Computed values

With r2SCAN-D4//PBE0-D3(BJ), we obtain for the gas-phase reaction [ZnMe(OH)]2 → 2 ZnMe(OH) (remark: not checked against measurements) an enthalpy change of dissociation at 298 K of 137.1 kJ mol⁻¹.